Calculated properties

| crystal | case | method | remark | average ion-clamped dielectric constant ε∞ |
|---|---|---|---|---|
| tetragonal (P42/nmc) Hf0.5Zr0.5O2 co-doped with La on 3.12% and Al on 3.12% of the cation sites, with compensating vacancies on 1.56% of the O sites | fully relaxed, single Hf15Zr15LaAlO63 SQS | r²SCAN+rVV10 | not checked against measurements; the tetragonal cell is distorted, and is tetragonal only on average; the cell is held, and may deform if free | 4.88 |
| monoclinic (P21/c) ZrO2 with Al on 12.5% of the cation sites and compensating vacancies on 3.12% of the O sites, with the dopants filling adjacent cation planes in turn, normal to the polar phase's b axis | stress-free, Zr28Al4O62 cell | DFT-LDA | not checked against measurements | 4.98 |